DFT results

formula & symmetry & system & method & electron affinity [eV] & expt. \\
\hline
TiSn7O16 & Immm & (100) surface, ending in 4 O over TiSn7O8, from the bulk band edges & r2SCAN & 5.83 & - \\
wurtzite zinc monosulfide(11$\bar{2}$0) surface & - & top layer ZnS, then ZnS, from the bulk band edges & HSE06 & 3.30 & ZnS (phase not stated): electron affinity 3.82 eV (300 K) \\
ordered Hg$_{0.75}$Zn$_{0.25}$S(110) surface & P$\bar{4}$3m & top layer S, then 2 Hg, from the bulk band edges & HSE06 & 5.30 & - \\
GdMoO$_{4}$(100) surface & I4$_{1}$/amd & top layer O, then GdMoO$_{2}$, from the bulk band edges & r2SCAN+U & 3.96 & - \\
BaSrMgAsP(010) surface & Cmc2$_{1}$ & top layer Ba, then As, from the bulk band edges & HSE06 & 1.64 & - \\
metavariscite-type InPO$_{4}$·2H$_{2}$O(001) surface & - & top layer H (out of OH$_{2}$), then OH (out of OH$_{2}$), O, O, P, InOH, O$_{2}$H, O$_{2}$H, InOH, P, O, O and OH$_{2}$, from the bulk band edges & r2SCAN & 3.32 & - \\
ZrNbO4 & C2/m & (001) surface, ending in O over NbO2, from the bulk band edges & r2SCAN & 2.80 & - \\
R-diniobium pentoxide(001) surface & - & top layer O, then Nb, from the bulk band edges & HSE06 & 5.70 & Nb2O5 (phase not stated): electron affinity 4.25 eV \\
bismuth oxysulphide(101) surface & I4/mmm & top layer Bi, then O, from the bulk band edges & r2SCAN & 3.29 & - \\
dicalcium manganate(110) surface & I4/mmm & top layer half a plane of O, then Ca$_{2}$MnO$_{2}$, from the bulk band edges & r2SCAN+U & 4.88 & - \\
RbCrI$_{3}$(001) surface & C2/c & top layer Rb, then 2 I, from the bulk band edges & r2SCAN+U+rVV10 & 3.74 & - \\
α-ferric fluoride(01$\bar{1}$2) surface & - & top layer half a plane of F, then F and Fe, from the bulk band edges & HSE06 & 6.34 & - \\
BiSiTe3 & R-3 & (10-17) surface, ending in Te over Te (out of SiTe), Si (out of SiTe), BiTe and Te, from the bulk band edges & r2SCAN+rVV10 & 4.01 & - \\
LiClO$_{4}$·3H$_{2}$O(10$\bar{1}$0) surface & P6$_{3}$mc & top layer 2 O, then ClOH$_{2}$, from the bulk band edges & r2SCAN+rVV10 & 1.86 & - \\
SrZnCr(PO$_{4}$)$_{2}$($\bar{1}$11) surface & P$\bar{1}$ & top layer Zn (out of ZnO), then O (out of ZnO) and O, from the bulk band edges & r2SCAN+U & 2.10 & - \\
Cu3TaTe3Se & R3m & (11-20) surface, ending in Te over half a plane of Cu and CuTaTeSe, from the bulk band edges & HSE06 & 3.04 & - \\
Ba2ZnO2F2 & I4/mmm & (110) surface, ending in half a plane of O over Ba2ZnF2, from the bulk band edges & HSE06 & 1.63 & - \\
Zr(C2O4)(OH)2 & C2/c & (110) surface, ending in O over CH, from the bulk band edges & HSE06 & 2.07 & - \\
NbIrS$_{4}$(001) surface & Pmn2$_{1}$ & top layer 2 S, then 2 S and Nb$_{2}$Ir$_{2}$, from the bulk band edges & r2SCAN+rVV10 & 5.51 & - \\
KSb$_{2}$Se$_{4}$(001) surface & P$\bar{1}$ & top layer Sb, then Se, from the bulk band edges & r2SCAN+rVV10 & 3.50 & - \\
yttrium monoaluminate(100) surface & Cmcm & top layer 2 O, then Y, from the bulk band edges & HSE06 & 0.83 & - \\
HfTeO$_{5}$(001) surface & C2/c & top layer half a plane of Te, then O, from the bulk band edges & HSE06 & 4.05 & - \\
MnGe(BO$_{3}$)$_{2}$(10$\bar{1}$4) surface & R$\bar{3}$ & top layer O, then O and B, from the bulk band edges & HSE06 & 2.74 & - \\
CaCrP$_{2}$O$_{7}$(101) surface & P$\bar{1}$ & top layer half a plane of O, then Cr, from the bulk band edges & HSE06 & 2.04 & - \\
MnGe$_{2}$F$_{6}$(011) surface & P2$_{1}$/c & top layer half a plane of F, then Ge, half a plane of F and GeF, from the bulk band edges & r2SCAN+U & 2.44 & - \\
Ba$_{2}$MnSi$_{2}$O$_{7}$(110) surface & C2/c & top layer O, then O and BaSi, from the bulk band edges & r2SCAN+U & 1.46 & - \\
SrTe3O8 & P42/m & (100) surface, ending in half a plane of O over Te, from the bulk band edges & HSE06 & 3.32 & - \\
ZnFeAlO$_{4}$(001) surface & Imma & top layer half a plane of Al$_{2}$O$_{4}$, then Zn, from the bulk band edges & HSE06 & 6.12 & - \\
SrIr$_{2}$O$_{6}$(0001) surface & P$\bar{3}$1m & top layer half a plane of Sr, then 3 O, from the bulk band edges & r2SCAN & 2.74 & - \\
vacancy-ordered double perovskite Rb2PdCl6 & Fm-3m & (111) surface, ending in RbCl3 over Pd, from the bulk band edges & r2SCAN+rVV10 & 5.65 & - \\
Sr2P2O7 & Pnma & (100) surface, ending in O (out of SrO) over P, 2 O, O, Sr (out of SrO), 2 O, Sr, PO, PO, Sr, 2 O and SrO, from the bulk band edges & HSE06 & 2.18 & - \\
LuTa$_{3}$O$_{9}$(10$\bar{1}$) surface & P2$_{1}$/m & top layer Lu, then 2 O, from the bulk band edges & HSE06 & 2.24 & - \\